First-principles data

| formula | system | functional | remark | result |
|---|---|---|---|---|
| interstitial H in amorphous In2O3 (in cells of 150 atoms) | mean of the samples | HSE06 (relaxed in HSE06) + transition-state theory with r2SCAN prefactors | a learned potential made the glass; the activation energy is too high, to judge by measurements on In-Ga-Zn oxides | base-10 logarithm of the defect diffusivity in cm²/s at 100 °C in the +1 charge state -18.3; base-10 logarithm of the defect diffusivity in cm²/s at 200 °C in the +1 charge state -14.7; base-10 logarithm of the defect diffusivity in cm²/s at 300 °C in the +1 charge state -12.3; base-10 logarithm of the defect diffusivity in cm²/s at 400 °C in the +1 charge state -10.7 |
| surface reaction Al(CH3)2Cl(ads) → Al(CH3)2(ads) + Cl(ads) on Al/Ni-terminated NiAl(110) with 22.4 Ni adatoms per nm² | 0.94 nm² surface supercell | r2SCAN+rVV10//rev-vdW-DF2 | this method puts whole depositions too far uphill; the surface itself rearranges; may include the slab's own magnetism; the program warned about an electronic state; the layer rearranges into a higher form than its reference, and a lower one may exist; an adsorbed state may be short-lived; the layer rearranges into a lower form than its reference | reaction energy at infinite separation of the adsorbed species 0.06 eV |
| 2H-WSe2 (P63/mmc) with Br on 6.25% of the Se sites (2.0×10²¹ cm⁻³) | bulk layered crystal, periodic array of neutral dopants, at the undoped r2SCAN+rVV10 lattice, no spin-orbit coupling | LAK on r2SCAN+rVV10 geometries | not checked against measurements | proportion of the CBM wavefunction residing on Br 3.5 %; conduction-band-edge spin splitting ΔEc (minority − majority) 0.232 eV |
| non-crystalline Si3N4 with areal densities of 4.3 fluorine atoms/nm² and 4.3 NH groups/nm² | etch step (*N)2(*NH)SiF + H2O(g) → (*N)(*NH)SiF(OH) + *NH (H2O breaking the Si-N back bond (to *N)), at the silicon atom that originally has one 1.59 Å Si-F bond and 1.69, 1.80 and 1.84 Å Si-N bonds, losing the 1.84 Å bond, 1.16 nm² per cell | HSE06-D3(BJ)//r2SCAN+rVV10 | r2SCAN+rVV10 missed its lab check on barriers; its edge-sharing tetrahedra may be unusually reactive; one patch of a glass that a learned potential made; one site of one small amorphous model; the surface is metastable, as it has a lower form | intrinsic activation barrier (referenced to the adsorbed reactants) 1.38 eV; relative TS energy (separated reactants = 0) 0.76 eV; activation energy of the reverse reaction 2.73 eV |
| bare Si(111) reconstructed 2×2 with adatoms and rest atoms | C atom (in C5H7O2; bonded to 3 H and C; one of 2 alike) of reacted acetylacetone (enol) (split into C5H7O2 (on Si) and H (on Si)), surface concentration Γ = 0.65 nm⁻² | r2SCAN ΔSCF on r2SCAN+rVV10 geometries | the real surface's full reconstruction is left out; other products may be lower; less sure, as electrons probably drifted into a level that the hole pulls down | EB(C 1s) (adsorbate-free surface E_vac = 0, calibrated to one experimental line) 290.19 eV |
| clean α-quartz SiO2(0001), its surface capped by siloxane (Si-O-Si) bridges | band of the rock of CH3 bonded to Si (mixed with the antisymmetric Si-C stretch of CH3 bonded to Si; the 3rd highest in wavenumber of 3 such; 2 modes per cell) at the reacting site after the step SiMe3(NMe2) → SiMe3* + NMe2*, 1.4 nm² supercell | r2SCAN+rVV10 | the product may have lower forms | relative contribution of the named vibration to the band 74 % |
| isomerization of the cyclic adsorbate cyclo[C(CH3)(NCH3)N(CH3)SiH]* to ring-opened SiHC(CH3)(NCH3)2* on Ni(111) | - | r2SCAN+rVV10//rev-vdW-DF2 | the same calculation in rev-vdW-DF2 missed its lab check; only an estimate, as no saddle converged; further bonds break past the saddle | energy barrier for the surface reaction from the adsorbed initial state 1.86 eV |
| antiferrodistortive STO | Vac(Sr), total spin moment of 1 μB in the -1 charge state and 0 μB in the -2 charge state | DD-r2SCAN | one charge is never the lowest (negative U); depends on the cell's size; may include a distortion of the host itself; such barriers missed their lab check, and real ones can be far lower | classical electron capture barrier at charge -1 from the configuration coordinate diagram 0.80 eV |
| single C adatom on the Ag(110) surface | - | DFT-PBEsol | the same calculation in r2SCAN+rVV10 missed its lab check on barriers; the adatom is metastable, as it's lower once it enters or rearranges the surface | adatom migration barrier for hopping in the most favorable direction 0.224 eV |
| InAlP2 (P-4m2) with Se on 6.25% of the P sites (1.4×10²¹ cm⁻³) | ordered alloy, periodic array of neutral dopants, at the undoped r2SCAN lattice, no spin-orbit coupling | LAK on r2SCAN geometries | not checked against measurements | doped-to-undoped band velocity ratio at the Fermi surface, corrected for supercell band folding 1.02; retained spectral weight (unfolded band, Fermi surface) 94 %; proportion of the band's wavefunction weight on Se sites at E = EF 3.4 %; Fermi-surface band character from the original atom on the dopant site, before substitution 2.2 % |
| bare TiN(100) | C atom (in C6H5CoO; bonded to O and Co, and to Ti of the surface) of the adsorbed product of the step CoCp(CO)2 → Co(C5H5)(CO)* + CO*, coverage 0.86 per nm² | PBEsol ΔSCF on r2SCAN+rVV10 geometries | not checked against measurements; the product may have lower forms | C 1s binding energy plus the adsorbate-free surface's work function, minus the 1s binding energy of C bonded to O and Co in gas-phase CoCp(CO)2 -4.43 eV |
| amorphous multicomponent oxide with In, Ga and Zn cations in a mole ratio of 1:1:2 | Zn atom (bonded to 4 O at 1.93 to 2.04 Å), defect-free quenched configuration #7 | r2SCAN with semicore states | such values missed their lab check; a learned potential made the glass | ⁶⁷Zn quadrupolar coupling constant C_Q -9.7 MHz |
| clean Si0.5Ge0.5(100) with the p(2×2) buckled-dimer reconstruction | one impact of a neutral 5 eV H atom, normal incidence, impact parameter 0.80 Å to a topmost Ge and 1.81 Å to a second Ge 1.5 Å below the top, T = 0 K | r2SCAN molecular dynamics | one trajectory, not a mean | largest depth attained by H along the inward normal from the uppermost host atom (negative above it) -0.29 angstrom; smallest projectile–Ge internuclear distance during the collision 1.04 angstrom; smallest projectile–Si internuclear distance during the collision 1.32 angstrom; maximum recoil energy Er,max of Si slab atoms 0.03 eV; maximum recoil energy Er,max of Ge slab atoms 0.22 eV |
| the reaction Al(CH3CH(CH2)CH3)F2* → AlF2* + CH3CH(CH2)CH3* on Al-terminated D023-ZrAl3(110) | - | optB88-vdW//rev-vdW-DF2 | this method puts whole depositions too far uphill | reaction energy at infinite separation of the adsorbed species 0.49 eV |
| zinc-blende gallium antimonide | Pt(i) | DD-RSH-CAM | a lower state may be missing; a further charge may be stable; this method missed its lab check | only stable charge state 0.00 e |
| monoclinic gallium(III) oxide | substitutional vanadium impurity at the gallium site, 6-fold O-coordinated Ga site, mean distance 2.00 Å, total magnetic moment 1 μB for q = +1 and 2 μB for q = 0 | DFT (r2SCAN) | such energies were too low in their lab check | photon energy of vertical emission on electron capture at charge +1, if radiative 0.24 eV; vertical photoionisation energy for electron release from charge state 0 2.02 eV |